First-principles data

- acid dissociation [Co(C2H5O7P2)(H2O)3] ⇌ [Co(C2H4O7P2)(H2O)3]⁻ + H⁺ in water, ligand, in any protonation state: 1-hydroxyethane-1,1-diphosphonate: ωB97M-V/SMD//B3LYP-D4 with no outer waters and a literature proton hydration energy (remark: this method missed its lab check; the method's mean absolute error on like measurements is 4.1 log units; a ligand is largely a radical, so the oxidation state is only formal) acidity constant pK_a at 25 °C -0.4, ΔG° of reaction at 25 °C -2.3 kJ/mol
- pre-reaction complex of the gas-phase ligand exchange Mo(CH2CHCH2)4 + AlH3 → MoH(CH2CHCH2)3 + AlH2(CH2CHCH2), singlet: ωB97X-D3(BJ) length of the Mo–C bond that is cleaved in the reaction 2.28 Å, molybdenum-carbon bond order from Mayer analysis for the bond that the reaction breaks 1.77, length of the Al–H bond that is cleaved in the reaction 1.59 Å, aluminum-hydrogen bond order from Mayer analysis for the bond that the reaction breaks 0.95, d(Mo–H) for the bond formed by the reaction 4.62 Å, Mo–H Mayer BO (bond made in the reaction) 0.00